Simulation summary

- V3B2 (100) (P4/mbm)/CdSnP2 (100) (I-42d) interface: r²SCAN+rVV10 shortest distance across 1.98 Å, interface dipole -0.293 eV